Calculated properties

- thermal atomic layer deposition of ruthenium from (p-cymene)(1,3-cyclohexadiene)ruthenium and H2 on the Ru(10-15) surface, doses: 10 Pa for 2 s then 100 Pa for 10 s, with 5 s purges, chd: 1,3-cyclohexadiene, cymene: p-cymene: a mean-field microkinetic model on optB88-vdW//rev-vdW-DF2 (worse than guessing on published processes) (remark: this model missed its lab check; every site acts as a step edge in the model; the precursor already loosens a ligand as it lands; the model has no sink for the precursor's carbon, so any that stays limits growth; unlimited, CVD-like growth from an endless supply of gas, with solid C favoured; not yet steady) net Ru atom uptake per ALD cycle at 300 °C 260 atoms/nm²